At the r²SCAN level, hexagonal Mg<sub>4</sub>Pt<sub>2</sub>InGa (P-6m2) shows a Ga 4s electron count per atom (filled states) of 1.5, an occupied Ga 4s band centre relative to E<sub>F</sub> of -6.47 eV, a Ga 4p electron count per atom (filled states) of 2.9 and an occupied Ga 4p band centre relative to E<sub>F</sub> of -2.92 eV.
According to r²SCAN, Hf4CoPt (I422) has a Hf 5d electron count per atom (filled states) of 3.0, an occupied Hf 5d band centre relative to E<sub>F</sub> of -1.91 eV, a Co 3d electron count per atom (filled states) of 7.8, an occupied Co 3d band centre relative to E<sub>F</sub> of -2.06 eV, a Pt 5d electron count per atom (filled states) of 8.7 and an occupied Pt 5d band centre relative to E<sub>F</sub> of -4.81 eV.
At the r2SCAN+U level, tetragonal BaCuFeCmO<sub>5</sub> (P4mm) shows a Cm 6d PDOS per atom integrated over occupied states of 1.2, a centre of the filled Cm 6d band with respect to the valence band maximum of -3.95 eV, a Cm 5f PDOS per atom integrated over occupied states of 7.1, a centre of the filled Cm 5f band with respect to the valence band maximum of -1.33 eV, an O 2p electron count per atom (filled states) of 5.1 and an occupied O 2p band centre relative to the VBM of -3.18 eV.
At the r²SCAN level, cubic CuRh<sub>5</sub>Se<sub>8</sub> (F-43m) shows a Cu 3d electron count per atom (filled states) of 9.7, an occupied Cu 3d band centre relative to E<sub>F</sub> of -2.75 eV, a Rh 4d electron count per atom (filled states) of 8.0, an occupied Rh 4d band centre relative to E<sub>F</sub> of -2.77 eV, a Se 4p electron count per atom (filled states) of 4.3 and an occupied Se 4p band centre relative to E<sub>F</sub> of -4.04 eV.
According to r²SCAN, trigonal LaYIr<sub>2</sub>Ga<sub>2</sub> (P-3m1) has a La 5d electron count per atom (filled states) of 2.0, an occupied La 5d band centre relative to E<sub>F</sub> of -2.59 eV, a La 4f electron count per atom (filled states) of 0.2, an occupied La 4f band centre relative to E<sub>F</sub> of -1.73 eV, an Y 4d electron count per atom (filled states) of 2.0 and an occupied Y 4d band centre relative to E<sub>F</sub> of -2.91 eV.
According to r²SCAN, orthorhombic ordered YAs<sub>0.75</sub>P<sub>0.25</sub> (Cmmm) has an Y 4d electron count per atom (filled states) of 1.9, an As 4s electron count per atom (filled states) of 1.5, an occupied As 4s band centre relative to E<sub>F</sub> of -10.33 eV, an As 4p electron count per atom (filled states) of 4.0, an occupied As 4p band centre relative to E<sub>F</sub> of -2.23 eV and a P 3p electron count per atom (filled states) of 4.0.
At the r²SCAN level, rhombohedral Pa<sub>4</sub>PuO<sub>10</sub> (R-3m) shows a Pa 6d electron count per atom (filled states) of 1.4, an occupied Pa 6d band centre relative to E<sub>F</sub> of -6.95 eV, a Pa 5f electron count per atom (filled states) of 1.7, an occupied Pa 5f band centre relative to E<sub>F</sub> of -3.40 eV, a Pu 6d electron count per atom (filled states) of 1.1 and an occupied Pu 6d band centre relative to E<sub>F</sub> of -6.00 eV.
At the r2SCAN+rVV10 level, rhombohedral ordered Ba<sub>0.5</sub>Sr<sub>0.5</sub>S (R3m) shows a Ba 5p electron count per atom (filled states) of 6.0, an occupied Ba 5p band centre relative to the VBM of -11.97 eV, a S 3p electron count per atom (filled states) of 5.5 and an occupied S 3p band centre relative to the VBM of -1.06 eV.
At the r2SCAN+U level, Tl2AgCo3F12 (R-3m) shows a Tl 6s electron count per atom (filled states) of 1.9, an occupied Tl 6s band centre relative to the VBM of -2.29 eV, a Tl 6p electron count per atom (filled states) of 0.4, an occupied Tl 6p band centre relative to the VBM of -3.63 eV, an Ag 4d electron count per atom (filled states) of 9.9 and an occupied Ag 4d band centre relative to the VBM of -0.52 eV.
At the r2SCAN+rVV10 level, triclinic C<sub>15</sub>H<sub>16</sub>N<sub>2</sub>O<sub>3</sub>S (P-1) shows a C 2p electron count per atom (filled states) of 2.8, an occupied C 2p band centre relative to the VBM of -4.98 eV, a H 1s electron count per atom (filled states) of 0.7, an occupied H 1s band centre relative to the VBM of -5.94 eV, an O 2p electron count per atom (filled states) of 4.8 and an occupied O 2p band centre relative to the VBM of -4.06 eV.
According to r2SCAN+rVV10, trigonal CsRb<sub>3</sub>K<sub>2</sub>Bi<sub>2</sub> (P3m1) has a Bi 6s electron count per atom (filled states) of 1.8, an occupied Bi 6s band centre relative to the VBM of -8.91 eV, a Bi 6p electron count per atom (filled states) of 4.7 and an occupied Bi 6p band centre relative to the VBM of -0.36 eV.
According to r²SCAN, rhombohedral CoPdSn<sub>4</sub> (R-3m) has a Sn 5p electron count per atom (filled states) of 2.6 and an occupied Sn 5p band centre relative to E<sub>F</sub> of -3.73 eV.
At the r²SCAN level, CrV3S6 (P6322) shows a Cr 3d electron count per atom (filled states) of 4.8, an occupied Cr 3d band centre relative to E<sub>F</sub> of -3.10 eV, a V 3d electron count per atom (filled states) of 3.9, an occupied V 3d band centre relative to E<sub>F</sub> of -2.55 eV, a S 3p electron count per atom (filled states) of 4.5 and an occupied S 3p band centre relative to E<sub>F</sub> of -4.18 eV.
At the r²SCAN level, monoclinic YTiBO<sub>5</sub> (C2/c) shows an O 2p electron count per atom (filled states) of 4.9 and an occupied O 2p band centre relative to the VBM of -2.39 eV.
At the r2SCAN+rVV10 level, orthorhombic Cs<sub>2</sub>AsH (Cmcm) shows a Cs 5p electron count per atom (filled states) of 6.0, an occupied Cs 5p band centre relative to the VBM of -9.33 eV, an As 4s electron count per atom (filled states) of 1.7, an occupied As 4s band centre relative to the VBM of -9.27 eV, an As 4p electron count per atom (filled states) of 4.4 and an occupied As 4p band centre relative to the VBM of -0.96 eV.
At the r2SCAN+rVV10 level, orthorhombic Rb<sub>2</sub>MgTlSb<sub>2</sub> (Ibam) shows a Rb 4p electron count per atom (filled states) of 6.0, an occupied Rb 4p band centre relative to E<sub>F</sub> of -12.50 eV, a Tl 6s electron count per atom (filled states) of 1.6, an occupied Tl 6s band centre relative to E<sub>F</sub> of -5.93 eV, a Tl 6p electron count per atom (filled states) of 1.7 and a Sb 5s electron count per atom (filled states) of 1.7.
According to r²SCAN, orthorhombic La<sub>4</sub>Mg<sub>5</sub>Sn<sub>6</sub> (Cmc2<sub>1</sub>) has a Sn 5p electron count per atom (filled states) of 3.5 and an occupied Sn 5p band centre relative to E<sub>F</sub> of -1.98 eV.
At the r2SCAN+rVV10 level, triclinic barium hexafluoroantimonate (P-1) shows a F 2p electron count per atom (filled states) of 5.6 and an occupied F 2p band centre relative to the VBM of -1.41 eV.
At the r2SCAN+U level, cubic Mn<sub>3</sub>B<sub>7</sub>O<sub>13</sub>Cl shows a Cl 3p electron count per atom (filled states) of 5.7 and an occupied Cl 3p band centre relative to the VBM of -2.46 eV.
At the r2SCAN+rVV10 level, orthorhombic Ba<sub>3</sub>Pd<sub>2</sub>Sb<sub>3</sub> (Cmcm) shows a Sb 5p electron count per atom (filled states) of 4.2 and an occupied Sb 5p band centre relative to E<sub>F</sub> of -2.18 eV.
According to r²SCAN, tetragonal Pd<sub>3</sub>CuZn<sub>2</sub> (P4/mmm) has a Pd 4d electron count per atom (filled states) of 9.6, an occupied Pd 4d band centre relative to E<sub>F</sub> of -3.23 eV, a Cu 3d electron count per atom (filled states) of 9.8, an occupied Cu 3d band centre relative to E<sub>F</sub> of -2.25 eV, a Zn 3d electron count per atom (filled states) of 10 and an occupied Zn 3d band centre relative to E<sub>F</sub> of -7.48 eV.
At the r²SCAN level, monoclinic RhPt<sub>3</sub>Bi<sub>4</sub> (P2/m) shows a Bi 6p electron count per atom (filled states) of 3.0 and an occupied Bi 6p band centre relative to E<sub>F</sub> of -3.76 eV.
According to r²SCAN, orthorhombic MnPt<sub>5</sub>Zn<sub>6</sub> (Cmmm) has a Mn 3d electron count per atom (filled states) of 5.6, an occupied Mn 3d band centre relative to E<sub>F</sub> of -3.29 eV, a Pt 5d electron count per atom (filled states) of 9.3, an occupied Pt 5d band centre relative to E<sub>F</sub> of -3.50 eV, a Zn 3d electron count per atom (filled states) of 10 and an occupied Zn 3d band centre relative to E<sub>F</sub> of -7.51 eV.
At the r²SCAN level, orthorhombic Ca<sub>4</sub>AgInN<sub>2</sub> (Amm2) shows a N 2p electron count per atom (filled states) of 4.8 and an occupied N 2p band centre relative to E<sub>F</sub> of -1.61 eV.